LAK on r²SCAN geometries predicts that In-site-doped In<sub>2</sub>O<sub>3</sub> (Ia-3) with [Se]/([Se] + [In]) = 3.12% (9.5×10²⁰ cm⁻³) (periodic supercell, dopant charge state q = 0, site next to 6 O, undoped r2SCAN cell parameters, site point group 1, SOC not included) (remark: not checked against measurements; another form is close in energy, and other methods may prefer it; one dopant per cell can't show mixed charge states) has a number of free electrons per dopant of 1. DFT (r2SCAN) gives F-43m ZnTe containing 2.8×10²⁰ cm⁻³ of Al_Zn defects (1.56% of Zn sites) (non-SOC calculation, ordered array of charge-neutral dopants, undoped r2SCAN+rVV10 cell parameters) (remark: not checked against measurements) a number of free electrons per dopant of 1. TASK on r²SCAN geometries predicts that MgZnO<sub>2</sub> (Pmc2₁) with Al replacing 3.12% of the Zn atoms, a dopant density of 6.6×10²⁰ cm⁻³ (ordered alloy, periodic dopants in charge state q = 0, undoped lattice parameters from r2SCAN, w/o SOC) (remark: not checked against measurements) has a number of free electrons per dopant of 1. DFT (r2SCAN) gives β-Ga2O3 (C2/m) with I on 5.56% of the O sites (3.2×10²¹ cm⁻³) (periodic array of neutral dopants, site beside 3 Ga (1 of them tetrahedral), at the undoped r2SCAN lattice, no spin-orbit coupling) (remark: not checked against measurements) a number of free electrons per dopant of 1. TASK on r²SCAN geometries predicts that R3m-phase InGaZnO<sub>4</sub> doped on the Zn site at Ti/(Ti + Zn) = 25 at.% (3.1×10²¹ Ti atoms/cm³) (crystalline, separate Ga and Zn layers, periodic dopants (q = 0, site sym. m), undoped r2SCAN cell, w/o SOC) (remark: not checked against measurements; another form is close in energy, and other methods may prefer it; one dopant per cell can't show mixed charge states; dopant states pin the Fermi level, so the carrier count is an estimate) has a number of free electrons per dopant of 0.87. LAK on r²SCAN geometries gives GaSb (F-43m) with Se on 3.12% of the Sb sites (5.5×10²⁰ cm⁻³) (periodic array of neutral dopants, at the undoped r2SCAN+rVV10 lattice, no spin-orbit coupling) (remark: not checked against measurements) a number of free electrons per dopant of 1. LAK on r²SCAN geometries gives heavily hafnium-doped GaN (P63mc, 2.78% of the gallium replaced, 1.2×10²¹ dopant atoms/cm³) (neutral dopants on a regular lattice, r2SCAN cell of the dopant-free crystal, SOC off) (remark: not checked against measurements) a number of free electrons per dopant of 1. DFT (r2SCAN) gives GaSb (F-43m) with Sn on 1.56% of the Ga sites (2.7×10²⁰ cm⁻³) (periodic array of neutral dopants, at the undoped r2SCAN+rVV10 lattice, no spin-orbit coupling) (remark: not checked against measurements) a number of free electrons per dopant of 1. HSE06 on r²SCAN+rVV10 geometries predicts that rhenium-doped 2H-MoS<sub>2</sub> (P63/mmc) at a doping level of 7.7×10²⁰ atoms/cm³ (4.17% Mo-site substitution) (bulk layered structure, periodically repeated neutral impurities, r2SCAN+rVV10 lattice of the pure host, spin-orbit coupling not included) (remark: not checked against measurements) has a number of free electrons per dopant of 1 and a calculated band gap of the undoped host of 1.489 eV. LAK on r²SCAN geometries gives Zn<sub>2</sub>SnO<sub>4</sub> (P<sub>4122</sub>) with Sb at 6.25% of the Sn positions and a dopant density of 7.7×10^20 cm^-3 (neutral dopants on a regular lattice, r2SCAN cell of the dopant-free crystal, SOC off) (remark: not checked against measurements) a number of free electrons per dopant of 1. DFT (r2SCAN) gives F-43m BP with [Sn_B] = 1.3×10²¹ cm⁻³ (3.12% of B sites) (neutral dopants on a regular lattice, r2SCAN cell of the dopant-free crystal, SOC off) (remark: not checked against measurements) a number of free electrons per dopant of 1. TASK on r²SCAN geometries predicts that diamond (Fd-3m) with As on 3.12% of the C sites (5.5×10²¹ cm⁻³) (periodic array of neutral dopants, at the undoped r2SCAN lattice, no spin-orbit coupling) (remark: not checked against measurements) has a number of free electrons per dopant of 1.